adsorbed CH3C(O)2CHC(CH)O on Mo(110); r²SCAN+rVV10//rev-vdW-DF2 (remark: the same calculation in rev-vdW-DF2 missed its lab check); formation energy relative to CH4(g), H2O(g) and H2(g): 2.81 eV
adsorbed CH2CNHCH on Rh(111); r²SCAN+rVV10//rev-vdW-DF2 (remark: the same calculation in rev-vdW-DF2 missed its lab check; the slab's lower magnetic state isn't used); formation energy relative to CH4(g), NH3(g) and H2(g): 3.42 eV
cyclo[C(CH3)(SiI)CHCHCHCH] adsorbed on Si-terminated ZrSi2(021) (axes c < a < b); rev-vdW-DF2 (remark: this method missed its lab check); formation energy w.r.t. CH4(g) + SiH4(g) + HI(g) + H2(g): 4.37 eV
near-interface oxygen vacancy in a-Al2O3/a-InGa3Zn2O8, 1.1 Å into the amorphous InGa3Zn2O8 from interface 1, at a site bonded to 2 Ga + 1 In, Fermi level at the VBM of amorphous InGa3Zn2O8, against O2 molecules; HISS (remark: one site in one model; not checked against measurements); formation energy of the 0 charge state: 4.54 eV
adsorbed Ru(cyclo-C(CH2CH3)CCHCHCH) on the (10-15) facet of ruthenium; r²SCAN+rVV10//rev-vdW-DF2 (remark: the same calculation in rev-vdW-DF2 missed its lab check); formation energy w.r.t. Ru(s) + CH4(g) + H2(g): 5.69 eV
nitrogen substituting for oxygen in amorphous InGaZnO4, at an O site originally bonded to Ga at 1.88 Å, Zn at 2.06 Å, Ga at 2.15 Å, In at 2.18 Å, Fermi level at the conduction band minimum, against ½N2 and ½O2; HISS (remark: a learned potential made the glass; not checked against measurements, and a related check on crystals missed; a single hole may be bound too weakly; one site in one model; may include the glass's own relaxation); energy required to form the defect in charge state 0: 4.65 eV
cyclo[CCCHCHCH] adsorbed on Al/Sc-terminated Al3Sc(111) precovered with 13.8 Al per nm², 1.16 nm² cell; rev-vdW-DF2 (remark: this method missed its lab check on clean surfaces; the surface itself rearranges; an adsorbed state may be short-lived); formation energy ΔE_f with respect to gaseous CH4 and H2: 5.72 eV; change in adsorption energy relative to the clean surface (positive = weaker binding): 0.51 eV
CH2N adsorbed on Si-terminated HfSi(210) (axes b < c < a); optB88-vdW//rev-vdW-DF2 (remark: the same calculation in rev-vdW-DF2 missed its lab check); formation energy relative to CH4(g), NH3(g) and H2(g): 0.47 eV
O-site F dopant in amorphous InGaZnO (In/Ga/Zn = 2/2/1), at an O site originally bonded to In at 2.12 Å, Zn at 2.13 Å, In at 2.19 Å, In at 2.25 Å, Fermi level at the conduction band minimum, against ½F2 and ½O2; DD-PBE0 (remark: a learned potential made the glass; not checked against measurements; one site in one model; includes a lasting rearrangement of the glass); energy required to form the defect in charge state -1: 0.02 eV
CH2NCH* on the Ni-terminated δ-Ni2Si(100) surface (axes b < a < c); r²SCAN+rVV10//rev-vdW-DF2 (remark: the same calculation in rev-vdW-DF2 missed its lab check); formation energy relative to CH4(g), NH3(g) and H2(g): 3.25 eV
O-site Cl dopant in amorphous InGaZnO (In/Ga/Zn = 3/1/1), at an O site originally bonded to Ga at 1.85 Å, Ga at 1.95 Å, In at 2.16 Å, Fermi level at the conduction band minimum, against ½Cl2 and ½O2; HISS (remark: a learned potential made the glass; not checked against measurements; one site in one model); energy required to form the defect in charge state +1: 1.09 eV; energy required to form the defect in charge state -1: 3.91 eV
CH2CHCH2* on O-precovered Ir(211), 3.7 O nm⁻², 1.09 nm² cell; r²SCAN+rVV10//rev-vdW-DF2 (remark: the same calculation in rev-vdW-DF2 missed its lab check on clean surfaces); formation energy ΔE_f with respect to gaseous CH4 and H2: 1.75 eV; change in adsorption energy relative to the clean surface (positive = weaker binding): 0.92 eV